Computed values

amorphous In-Ga-Zn oxide (In:Ga:Zn = 2:1:2), Ga atom (bonded to 5 O; 3.61 Å from the defect) at an O vacancy (charge +2; the missing O was bonded to 2 In and 1 Zn; nearest metals In at 2.1 Å, In at 2.4 Å, Zn at 2.7 Å, Ga at 3.1 Å and Zn at 3.4 Å) / r²SCAN (remark: such values missed their lab check; a learned potential made the glass) / ⁷¹Ga quadrupolar coupling constant C_Q: -16.6 MHz / asymmetry ηQ of the quadrupole coupling tensor: 0.60
amorphous InGaZnO4 (cooled at 270 K/ps), Ga atom (bonded to 4 O; 2.89 Å from the defect) at an O vacancy (charge +2; the missing O was bonded to 1 In, 1 Ga and 1 Zn; nearest metals In at 2.6 Å, Zn at 2.7 Å, Zn at 2.8 Å, Ga at 2.9 Å and In at 3.1 Å) / HSE06 on r²SCAN geometries (remark: such values missed their lab check; a learned potential made the glass; includes a lasting rearrangement of the glass) / ⁷¹Ga quadrupolar coupling constant C_Q: 18.3 MHz
amorphous multicomponent oxide with In, Ga and Zn cations in a mole ratio of 2:2:1, Ga atom (bonded to 4 O; 2.35 Å from the defect) at interstitial H (charge +1; as a hydroxyl; nearest metals Ga at 2.3 Å, Ga at 2.5 Å, Zn at 2.6 Å, In at 2.7 Å and Zn at 3.2 Å) / LAK on r²SCAN geometries (remark: such values missed their lab check; a learned potential made the glass) / ⁷¹Ga quadrupolar coupling constant C_Q: 9.6 MHz
amorphous multicomponent oxide with In, Ga and Zn cations in a mole ratio of 1:1:2, Ga atom (bonded to 4 O; 2.82 Å from the defect) at interstitial H (charge -1; as H on metal; nearest metals Zn at 1.6 Å, Zn at 1.9 Å, Zn at 2.6 Å, Ga at 2.8 Å and Zn at 3.2 Å) / LAK on r²SCAN geometries (remark: such values missed their lab check; a learned potential made the glass; usually not the lowest form at this charge) / ⁷¹Ga quadrupolar coupling constant C_Q: 16.9 MHz
Ga2O3 with an amorphous structure, Ga atom (bonded to 5 O at 1.85 to 2.02 Å), defect-free, quenched sample 3 / LAK on r²SCAN geometries (remark: such values missed their lab check; a learned potential made the glass) / ⁷¹Ga quadrupolar coupling constant C_Q: -19.8 MHz
amorphous multicomponent oxide with In, Ga and Zn cations in a mole ratio of 1:4:1, Ga atom (bonded to 4 O; 3.77 Å from the defect) at an O vacancy holding one H (charge +1; as H on metal; the missing O was bonded to 1 In and 2 Ga; nearest metals Ga at 1.9 Å, In at 2.5 Å, Ga at 2.9 Å, Ga at 2.9 Å and Ga at 3.3 Å) / HSE06 on r²SCAN geometries (remark: such values missed their lab check; a learned potential made the glass; the sign means little, as η is near 1) / ⁷¹Ga quadrupolar coupling constant C_Q: -16.7 MHz
amorphous multicomponent oxide with In, Ga and Zn cations in a mole ratio of 3:2:1, Ga atom (bonded to 5 O at 1.87 to 2.08 Å), defect-free, quenched sample 1 / r²SCAN with semicore states (remark: such values missed their lab check; a learned potential made the glass; the sign means little, as η is near 1) / ⁷¹Ga quadrupolar coupling constant C_Q: 3.3 MHz
amorphous In-Ga-Zn oxide (In:Ga:Zn = 1:2:1), Ga atom (bonded to 4 O at 1.80 to 1.93 Å) (the higher in coupling of 2 such), defect-free, quenched sample 3 / HSE06 on r²SCAN geometries (remark: such values missed their lab check; a learned potential made the glass) / ⁷¹Ga quadrupolar coupling constant C_Q: 17.4 MHz
amorphous multicomponent oxide with In, Ga and Zn cations in a mole ratio of 2:1:1, Ga atom (bonded to 4 O; 3.55 Å from the defect) at an O vacancy holding two H (charge +2; as one H on metal and a hydroxyl; the missing O was bonded to 2 Ga and 1 Zn; nearest metals Ga at 1.8 Å, Ga at 1.9 Å, Zn at 2.1 Å, Ga at 2.5 Å and Ga at 3.7 Å) / LAK on r²SCAN geometries (remark: such values missed their lab check; a learned potential made the glass) / ⁷¹Ga quadrupolar coupling constant C_Q: 17.7 MHz
a-Ga-Zn-O (cation ratio Ga:Zn = 2:1), Ga atom (bonded to 5 O at 1.85 to 2.08 Å), defect-free, quenched sample 1 / r²SCAN (remark: such values missed their lab check; a learned potential made the glass) / ⁷¹Ga quadrupolar coupling constant C_Q: 15.3 MHz / asymmetry ηQ of the quadrupole coupling tensor: 0.67